According to PET-OMat-S (machine-learned potential), Cu2SiSe3 in Cc (remark: without LO-TO splitting) has a highest optical phonon frequency at Γ of 409 cm^-1.
At the r2SCAN level, Cs2SrZnBi2 in P-4m2 shows a mean atomic volume of 42.5 A^3/atom.